Computed values

Compound  Space group  System  Theory  Remark  Result  expt.
Ta$_2$Au$_2$N  P$\bar{3}$m1, trigonal  -  r²SCAN  -  ρ 16.72 g/cm3; formation energy with respect to competing phases 126 meV atom⁻¹; crystal binding energy relative to isolated atoms 5.96 eV per atom; electronic density of states at the Fermi level N(E$_F$) 0.36 per eV per atom  -
Ni$_2$Ga$_2$Al (01$\bar{1}$2)  P$\bar{3}$m1, trigonal  no spin  PBEsol  -  surface energy σ 1.77 J/m2  -
Tl$_2$HoInS$_4$  R$\bar{3}$m, rhombohedral  -  r2SCAN+rVV10  4f moments left out  net spin moment 0.00 μB/atom  -
Sm$_6$Ge$_2$RuS$_{14}$  P3, trigonal  -  r²SCAN  -  shear modulus of elasticity 27 GPa; Young's modulus (Y) 70 GPa  -
Ni3P  Pnma  (001) surface, no spin  r2SCAN+rVV10  -  WF 4.90 eV  -
Zn$_6$In$_5$GaAs$_6$Te$_6$ (11$\bar{2}$)  P1, triclinic  -  r2SCAN+rVV10  -  surface energy σ 0.59 J/m2  -
Mg$_3$InTe$_4$  Pm$\bar{3}$m, cubic  -  r²SCAN  -  formation energy from the elements -0.81 eV per atom  -
SrGeSF  R$\bar{3}$m, rhombohedral  -  HSE06  -  calculated E$_{gap}$ 0.37 eV  -
W$_3$Ni$_2$Ir$_3$  Amm2, orthorhombic  -  r²SCAN  -  ρ 18.64 g/cm3; formation energy with respect to competing phases 77 meV atom⁻¹; crystal binding energy relative to isolated atoms 7.00 eV per atom; electronic density of states at the Fermi level N(E$_F$) 0.72 per eV per atom  -
Ca5La6Ga18O6SeS36  P1  -  HSE06  -  calculated E$_{gap}$ 3.13 eV  -
CdSe$_2$O$_5$  C2/c, monoclinic  substitutional arsenic impurity at the selenium site  r2SCAN+rVV10, against HSE06's band edges  -  donor ionisation energy (E$_C$ − E$_D$) 2.82 eV; acceptor ionization energy 1.90 eV; deepest defect level measured from the nearest band edge 1.90 eV  -
NaGaSe$_2$ (211)  I$\bar{4}$2d, tetragonal  -  r2SCAN+rVV10  -  surface energy σ 0.52 J/m2  -
AgCuSiSe$_3$ (021)  Cc, monoclinic  -  r²SCAN  -  surface energy σ 0.31 J/m2  -
Mn$_8$CoNi$_3$Al$_4$  P$\bar{4}$3m, cubic  -  r²SCAN  -  formation energy from the elements -0.31 eV per atom  -
Ba$_4$AsTe$_2$Br  I4/mmm, tetragonal  neutral bromine-site vacancy, Br-rich  r2SCAN+rVV10  -  E$_f$ 4.42 eV  -
HfCoCuSn  F-43m  (110) surface  r²SCAN  -  WF 4.49 eV  -
RaAgAuGeS4  P21212  -  r²SCAN  -  volume per atom 25.4 A^3/atom  -
GeSbTe$_2$I  R$\bar{3}$m, rhombohedral  -  r2SCAN+rVV10  -  volume per atom 32.4 A^3/atom  -
CuMg$_2$InSe$_4$  Cm, monoclinic  -  r2SCAN+rVV10  -  shear modulus of elasticity 18 GPa; Young's modulus (Y) 49 GPa  -
Sc$_3$CrO$_6$  R$\bar{3}$, rhombohedral  -  r²SCAN  -  formation energy from the elements -3.51 eV per atom  -
W$_4$O$_{13}$  P1, triclinic  -  HSE06  -  calculated E$_{gap}$ 3.55 eV  -
Y$_5$Al$_3$C$_4$  P4/mbm, tetragonal  -  r²SCAN  -  formation energy from the elements -0.52 eV per atom  -
gallium(III) nitride (GaN)  P6cc, hexagonal  (10$\bar{1}$0) face  r²SCAN  -  IP 5.82 eV  GaN (P63mc): ionisation energy 7.5 eV (p-type; sum of electron affinity and band gap)
Cu$_{28}$SiO$_4$ (110)  P$\bar{4}$3m, cubic  -  r²SCAN  -  surface energy σ 1.41 J/m2  -
orthorhombic magnesium silicon nitride (100)  Pna2$_1$, orthorhombic  -  r²SCAN  -  IP 4.91 eV  -
CoGaAl$_2$O$_6$  Pc, monoclinic  -  HSE06  -  calculated E$_{gap}$ 3.96 eV  -
Ba$_2$ScS$_3$  C2/m, monoclinic  -  r2SCAN+rVV10  -  net spin moment 0.00 μB/atom  -
Cu$_2$V$_6$O$_{15}$ (011)  P$\bar{1}$, triclinic  -  r²SCAN  -  WF 5.50 eV  -
Cs2Ba  P63/mmc  (0001) surface  r2SCAN+rVV10  -  WF 2.22 eV  -
Ti6WN8  Fm-3m  (100) surface  r²SCAN  -  surface energy σ 1.22 J/m2  -
CsLiGa$_2$Te$_2$S$_2$  C2/m, monoclinic  -  r2SCAN+rVV10  -  ρ 4.25 g/cm3; formation energy with respect to competing phases 92 meV atom⁻¹; crystal binding energy relative to isolated atoms 3.40 eV per atom  -
ordered Sn$_{0.1}$Ge$_{0.1}$Si$_{0.8}$  I$\bar{4}$, tetragonal  -  HSE06  -  calculated E$_{gap}$ 1.11 eV  -